Within hybrid DFT (HSE06), the (010) surface of ZnB2O4 (C2/c) (ending in 2 O over Zn and 2 B, from the bulk band edges) is found to have an electron affinity of 2.5 eV.
Within hybrid DFT (HSE06), a (211)-oriented As2Mg surface (I4122) (outermost layer a half-occupied layer of As, subsurface MgAs, from the bulk band edges) is found to have an electron affinity of 3.8 eV.
Within DFT (r2SCAN), a (101)-oriented BaP2Zn2 surface (I4/mmm) (outermost layer a half-occupied layer of Ba, subsurface Zn, from the bulk band edges) is found to have an electron affinity of 2.3 eV.
Within r²SCAN+U+rVV10, the (010) surface of RbTiBr3 (P-1) (ending in RbBr over 2 Br, from the bulk band edges) is found to have an electron affinity of 2.0 eV.
Within DFT (r2SCAN), a (100)-oriented Cl9InLiNb3 surface (P-1) (outermost layer Li, subsurface In, from the bulk band edges) is found to have an electron affinity of 4.0 eV.
The (001) surface of Ba3Er2Cu2PtO10 (C2/m) (ending in half a plane of O over BaO, from the bulk band edges) was studied in DFT (r2SCAN) (remark: 4f levels left out), where its electron affinity equals 3.6 eV.
Within DFT (r2SCAN), the (100) surface of alpha'-Sr2SiO4 (Pnma) (ending in Sr over O, 2 O, Si and Sr2O2, from the bulk band edges) is found to have an electron affinity of 0.3 eV.
Within DFT (r2SCAN), a (001)-oriented BiO3Y3 surface (C2/m) (outermost layer Y, subsurface O, from the bulk band edges) is found to have an electron affinity of 1.6 eV.
Within r²SCAN+rVV10, the (010) surface of BaSn2S5 (Pccn) (ending in S over Sn, from the bulk band edges) is found to have an electron affinity of 4.5 eV.
a (0001)-oriented AgLaSTe surface (R-3m) (outermost layer Ag, subsurface Te, from the bulk band edges) was studied in r²SCAN+rVV10, where its electron affinity equals 3.5 eV.
Within hybrid DFT (HSE06), a (301)-oriented F2FeO2Sb surface (C2/c) (outermost layer F2FeO2Sb, subsurface F2FeO2Sb, from the bulk band edges) is found to have an electron affinity of 5.2 eV.
a (001)-oriented M'-O4TaTm surface (outermost layer a half-occupied layer of O, subsurface a half-occupied layer of O and O, from the bulk band edges) was studied in DFT (r2SCAN) (remark: 4f levels left out), where its electron affinity equals 3.5 eV.
Within hybrid DFT (HSE06), a (001)-oriented Ag3S2SbSe2 surface (C2) (outermost layer a half-occupied layer of Ag, subsurface Se, from the bulk band edges) is found to have an electron affinity of 4.8 eV.
The (001) surface of Ba2AgTeO6 (I4/m) (ending in half a plane of Ba over O, from the bulk band edges) was studied in hybrid DFT (HSE06), where its electron affinity equals 2.8 eV.
a (001)-oriented orthorhombic BaF2 surface (outermost layer F, subsurface Ba, from the bulk band edges) was studied in hybrid DFT (HSE06), where its electron affinity equals -1.1 eV.
Within DFT (r2SCAN), a (001)-oriented Ba3Cl2O5Tb2 surface (I4/mmm) (outermost layer Cl, subsurface Ba, from the bulk band edges) (remark: 4f levels left out) is found to have an electron affinity of 1.7 eV.
Within hybrid DFT (HSE06), a (101)-oriented trirutile-type Al2O6Te surface (outermost layer O, subsurface Al, O, O and Te, from the bulk band edges) is found to have an electron affinity of 4.0 eV.
The (100) surface of InGeSbO6 (P42nm) (ending in 2 O over O, from the bulk band edges) was studied in hybrid DFT (HSE06), where its electron affinity equals 6.5 eV.
a (001)-oriented AgCuGaInTe4 surface (I-4) (outermost layer a half-occupied layer of Te, subsurface AgGa, from the bulk band edges) was studied in r²SCAN+rVV10, where its electron affinity equals 4.0 eV.
The (101) surface of Ca4(CN2)N2 (Pnma) (ending in Ca over N, N (out of CN), Ca, C (out of CN) and N, from the bulk band edges) was studied in hybrid DFT (HSE06), where its electron affinity equals 0.4 eV.
The (110) surface of Ba2PtHfO6 (Fm-3m) (ending in half a plane of O over Ba2PtHfO2, from the bulk band edges) was studied in hybrid DFT (HSE06), where its electron affinity equals 3.2 eV.
a (102)-oriented ordered Hf0.5Zr0.5O2 surface (P-4m2) (outermost layer a half-occupied layer of O, subsurface a half-occupied layer of O and Hf, from the bulk band edges) was studied in DFT (r2SCAN), where its electron affinity equals 3.5 eV.
a (100)-oriented AlO4V surface (I-4) (outermost layer a half-occupied layer of O, subsurface O, from the bulk band edges) was studied in hybrid DFT (HSE06), where its electron affinity equals 4.6 eV.
Within DFT (r2SCAN), the (11-20) surface of BaPtF6 (R-3m) (ending in 2 F over BaPtF2, from the bulk band edges) is found to have an electron affinity of 5.0 eV.